Simulation summary

compound  space group  case  method  remark  change in the rigid work of separation per Sc atom (from the pure crystal's) [eV]  peak traction (in rigid separation, estimated at r2SCAN's peak opening) [GPa]  relative change in the peak traction (from the pure crystal's, estimated at r2SCAN's peak opening) [%]
Ir  Fm-3m, cubic  brittle cleavage along a (111) sheet of Sc solutes occupying Ir lattice sites, 3.91 Sc atoms/nm² (1 per 4 primitive surface cells), charge-neutral supercell, cleaved between atomic layers 2.22 Å apart  PBEsol on rescaled r²SCAN geometries  not checked against measurements  0.02  42.1  -5.9